| crystal | case | functional | ⟨d(B–O)⟩ over 2 O neighbors of the defect B [angstrom] | shortest F–Mg bond length at the defect [angstrom] |
|---|---|---|---|---|
| rock-salt MgO | F_O-B_Mg associate, charge state 0, Cs symmetry | PBEsol at r2SCAN's lattice | 1.466 | 1.857 |